Simulation summary

## WV2 (space group #139), titanium incorporated on the vanadium sublattice, 1 in 18
r²SCAN+rVV10 results
substitution energy E_sub: 0.34 eV